PBEsol predicts that orthorhombic InTi2Hf2 (Immm) has an average volume per atom of 20 Å³/atom.